Calculated properties

Within GGA-PBE, ordered Ge0.25Si0.75O2 [Pmmm] is found to have a volume of 8.4 Å³/atom.